Q: What does PET-OMat-S (machine-learned potential) give for Mo5AlTiTa (I4mm, tetragonal)?
A: The Hill shear modulus is 55.75 GPa, the Young's modulus E in the Hill approximation is 152.6 GPa, the single-crystal elastic constant C11 is 278.4 GPa, the single-crystal elastic constant C12 is 147.4 GPa, the single-crystal elastic constant C13 is 160.7 GPa and the single-crystal elastic constant C33 is 242.6 GPa.

Q: What does PET-OMat-S (machine-learned potential) give for ZrYN2 (P4/mmm, tetragonal)?
A: The Hill shear modulus is 138.3 GPa, the Young's modulus E in the Hill approximation is 334.2 GPa, the single-crystal elastic constant C11 is 360.4 GPa, the single-crystal elastic constant C12 is 122.2 GPa, the single-crystal elastic constant C13 is 85.74 GPa and the single-crystal elastic constant C33 is 410.6 GPa.

Task: estimate the SevenNet-l3i5 (machine-learned potential) result for Cs3SO4Cl (P-43m, cubic).
Answer: Hill shear modulus 5.53 GPa, Young's modulus E in the Hill approximation 15.66 GPa, single-crystal elastic constant C11 60.47 GPa, single-crystal elastic constant C12 16.69 GPa, single-crystal elastic constant C44 1.04 GPa and VRH Poisson's ratio 0.417

Q: What does DFT (LDA) give for RuNbLiSi (F-43m, cubic)?
A: The Hill shear modulus is 97.74 GPa, the Young's modulus E in the Hill approximation is 252.4 GPa, the single-crystal elastic constant C11 is 282.6 GPa, the single-crystal elastic constant C12 is 160.9 GPa and the single-crystal elastic constant C44 is 134.3 GPa.

Task: estimate the SevenNet-l3i5 (machine-learned potential) result for PtRu5CoW5 (Imm2, orthorhombic).
Answer: Hill shear modulus 76.32 GPa, Young's modulus E in the Hill approximation 210.1 GPa, VRH Poisson's ratio 0.377, polycrystalline longitudinal sound velocity 4.953 km s⁻¹, isotropic aggregate V_S 2.204 km s⁻¹ and θ_D from the mean sound velocity 301.7 K

Task: estimate the PET-OMat-S (machine-learned potential) result for Ti6Si2BC (C2/m, monoclinic).
Answer: Hill shear modulus 105.9 GPa, Young's modulus E in the Hill approximation 258.6 GPa, VRH Poisson's ratio 0.221, polycrystalline longitudinal sound velocity 8.225 km s⁻¹, isotropic aggregate V_S 4.921 km s⁻¹ and θ_D from the mean sound velocity 674.1 K

Task: estimate the PET-MAD-S 1.6 (machine-learned potential) result for Ga2Pd9Hf (P4/mmm, tetragonal).
Answer: Hill shear modulus 60.52 GPa, Young's modulus E in the Hill approximation 160.4 GPa, single-crystal elastic constant C11 210.5 GPa, single-crystal elastic constant C12 122.2 GPa, single-crystal elastic constant C13 127.6 GPa and single-crystal elastic constant C33 203.1 GPa

Task: estimate the PET-MAD-S 1.6 (machine-learned potential) result for Sn3HgPb2S6 (C2/m, monoclinic).
Answer: Hill shear modulus 15.74 GPa, Young's modulus E in the Hill approximation 40.37 GPa, VRH Poisson's ratio 0.282, polycrystalline longitudinal sound velocity 2.893 km s⁻¹, isotropic aggregate V_S 1.594 km s⁻¹ and θ_D from the mean sound velocity 178.6 K

Q: What does PET-OMat-S (machine-learned potential) give for Rb2PbCl4 (C2/m) (remark: doubtful: it relaxed to a cell whose proportions differ from the given one's by over 8%)?
A: The Hill shear modulus is 6.79 GPa, the Young's modulus E in the Hill approximation is 17.40 GPa, the VRH Poisson's ratio is 0.281, the polycrystalline longitudinal sound velocity is 2.527 km s⁻¹, the isotropic aggregate V_S is 1.395 km s⁻¹ and the θ_D from the mean sound velocity is 141.0 K.

Q: What does SevenNet-l3i5 (machine-learned potential) give for Rh6FeTa (P4/mmm, tetragonal)?
A: The Hill shear modulus is 79.83 GPa, the Young's modulus E in the Hill approximation is 214.7 GPa, the single-crystal elastic constant C11 is 375.2 GPa, the single-crystal elastic constant C12 is 138.1 GPa, the single-crystal elastic constant C13 is 187.0 GPa and the single-crystal elastic constant C33 is 302.3 GPa.

Q: What does SevenNet-l3i5 (machine-learned potential) give for Bi2SO5 (P1, triclinic)?
A: The Hill shear modulus is 27.08 GPa, the Young's modulus E in the Hill approximation is 66.03 GPa, the VRH Poisson's ratio is 0.219, the polycrystalline longitudinal sound velocity is 3.204 km s⁻¹, the isotropic aggregate V_S is 1.922 km s⁻¹ and the θ_D from the mean sound velocity is 256.6 K.

Q: What does MACE-MPA-0 (machine-learned potential) give for BiMoTi2Zr4 (Amm2, orthorhombic)?
A: The Hill shear modulus is 27.42 GPa, the Young's modulus E in the Hill approximation is 75.80 GPa, the VRH Poisson's ratio is 0.382, the polycrystalline longitudinal sound velocity is 4.312 km s⁻¹, the isotropic aggregate V_S is 1.883 km s⁻¹ and the θ_D from the mean sound velocity is 231.1 K.

Q: What does PET-MAD-S 1.6 (machine-learned potential) give for TiGe3 (Cmcm, orthorhombic)?
A: The Hill shear modulus is 52.99 GPa, the Young's modulus E in the Hill approximation is 133.9 GPa, the VRH Poisson's ratio is 0.264, the polycrystalline longitudinal sound velocity is 5.002 km s⁻¹, the isotropic aggregate V_S is 2.833 km s⁻¹ and the θ_D from the mean sound velocity is 366.9 K.

Q: What does PET-OMat-S (machine-learned potential) give for Hg2Cd2SeTe3 (Cm, monoclinic)?
A: The Hill shear modulus is 13.26 GPa, the Young's modulus E in the Hill approximation is 35.39 GPa, the largest normal-mode wavenumber at the simulation cell's Brillouin-zone center is 152.8 cm^-1, the energy per atom referenced to the Amm2 atomic arrangement is -0.720 meV atom⁻¹, the VRH Poisson's ratio is 0.334 and the polycrystalline longitudinal sound velocity is 2.877 km s⁻¹.

Q: What does MACE-MPA-0+D3(BJ) (machine-learned potential) give for AgBGeSe4 (I-4, tetragonal)?
A: The Hill shear modulus is 14.01 GPa, the Young's modulus E in the Hill approximation is 38.19 GPa, the single-crystal elastic constant C11 is 62.04 GPa, the single-crystal elastic constant C12 is 32.09 GPa, the single-crystal elastic constant C13 is 43.62 GPa and the single-crystal elastic constant C33 is 54.83 GPa.

Q: What does MACE-MPA-0 (machine-learned potential) give for Co4RhTa (F-43m, cubic)?
A: The Hill shear modulus is 95.66 GPa, the Young's modulus E in the Hill approximation is 253.3 GPa, the single-crystal elastic constant C11 is 364.4 GPa, the single-crystal elastic constant C12 is 178.1 GPa, the single-crystal elastic constant C44 is 97.36 GPa and the VRH Poisson's ratio is 0.324.